Simulation summary

Formula, Symmetry, System, Functional, Remark, Result
Ga5AlAs6, "R3, rhombohedral", "neutral As on the Al site, 48-atom host supercell", r²SCAN+rVV10, -, max. atomic spin moment m_s 0.000 μB
YAl2InN4, "Cmmm, orthorhombic", -, PET-OMat-S (machine-learned potential), -, highest Gamma-point phonon wavenumber of the calculated cell 706.2 cm^-1
hexagonal-diamond germanium, "P6_3/mmc, hexagonal", "N on a lattice site, 25% N doping, -2% biaxial strain in the (0001) plane", GGA-PBE, doubtful, net μ_spin per cell 0.084 μB; max. atomic spin moment m_s 0.015 μB
tetragonal lanthanum dicarbide, "I4/mmm, tetragonal", -, LAK, -, "near-Fermi-level density of states (DOS, window half-width ≈ 0.4 eV) 0.319 states/eV per atom"
hcp magnesium(0001) surface, "P6_3/mmc, hexagonal", 15.4 Å thick, GGA-PBEsol, "doubtful: the k-mesh, or the interpolation on it, may be too coarse", "near-Fermi-level density of states (DOS, window half-width ≈ 0.2 eV) 0.460 states/eV per atom"
CuSnO2, "P4mm, tetragonal", "two-dimensional crystal, 2-layer stack", PBE+D3(BJ), -, cleavage energy E_cl 0.43 J m⁻²
Ru3Ni(110) surface, "Pmmm, orthorhombic", 4.3 Å thick, GGA-PBE, doubtful: it includes the strain energy of another functional's geometry, surface energy γ 2.13 J m⁻²
Sn4Ge2SeTe5, "P3m1, trigonal", "In incorporated on the Sn sublattice (site 1 of 4), 1 out of 12", GGA-PBEsol, doubtful: it includes the strain energy of another functional's geometry, energy of substitution 0.15 eV
rock-salt CsF, Fm-3m, "neutral H interstitial, 32-atom cell, F-rich", DFT-LDA, doubtful: it includes the strain energy of another functional's geometry, energy of formation 2.53 eV
SnSiO4, "C222_1, orthorhombic", -, GGA-PBEsol, -, minimum optical phonon frequency ω_min at the Γ point (imaginary modes negative) 62.14 cm^-1; average high-frequency dielectric constant 2.818
1T-HfS2, P-3m1, "sheet, 4 layers", HSE06@PBE, -, VBM depth below vacuum 6.85 eV
TiPtSi2, Pmn21, "(100) surface, 5.4 Å film", DFT-LDA, -, WF 4.68 eV
Bi3SbS3Te3, Cm, -, PBE+D3, -, formation enthalpy -0.26 eV per atom
HgZnSeTe, "R3m, rhombohedral", -, PET-OMAD-S (machine-learned potential), -, bulk elastic modulus 47 GPa
In4Ga2P3As3, "Cm, monoclinic", "neutral P on the Ga site (next to 1 As and 3 P), 36-atom host supercell", r²SCAN+D4, -, net μ_spin per cell 0.000 μB; max. atomic spin moment m_s 0.000 μB
Rb2N2O3SeS2, Pm, -, AM05, doubtful, harmonic average of the effective mass of holes over crystal directions 2.262 m0